First-principles data

α-cristobalite SiO2(101) with 4.9 single silanols per nm², reaction O-Co(iPr-amd)* + H2S → O-Co(SH)* + HiPr-amd (co-reactant's ligand exchange; following O-H* + Co(iPr-amd)2 → O-Co(iPr-amd)* + HiPr-amd; the grafted Co is bonded to one O and one OH of the surface; iPr-amd = N,N'-diisopropylacetamidinato), 1.63 nm² cell / transition-state theory on ωB97M-V//r2SCAN+rVV10 (remark: r2SCAN+rVV10 missed its lab check on barriers; the products lie above the transition state; the reference surface isn't in its lowest form; the reference surface relaxed to a lower form) / log10(k/s⁻¹) from the adsorbed state at 300 °C: 10.4 / log10(k/s⁻¹) from the adsorbed state at 400 °C: 10.6